NaGe3P3 (Pmc21), neutral Ge vacancy (next to 1 Ge and 3 P), 28-atom cell, from the pure elements | GGA-PBE (remark: doubtful: the cell, or its vacuum, may be too small for this result) | E_f: 1.92 eV
YSc2N3 (Pmmm), neutral yttrium-on-scandium antisite defect (YSc) (site 2 of 3), 24-atom supercell | GGA-PBEsol | avg. 1NN radial relaxation around the defect (+ outward, − inward): 0.062 Å | greatest distance moved by any host atom: 0.068 Å